DFT results

* Li5CuF8 in R-3m: HSE06 calculated band gap 3.58 eV
* CaPaTaS6 in P-31c: r2SCAN+rVV10 calculated band gap 1.72 eV
* Ac2WN4 in C2/m: HSE06 calculated band gap 2.64 eV
* AlP3O9 in Cc: HSE06 calculated band gap 7.86 eV
* Zn2FeIrO6 in P2_1/c: HSE06 calculated band gap 0.97 eV
* NiAu2GeO4 in P2/m: HSE06 calculated band gap 0.92 eV
* CaGeP2 in C2/c: r2SCAN calculated band gap 1.14 eV
* cubic Laves phase TaBe2: r2SCAN calculated band gap 0.00 eV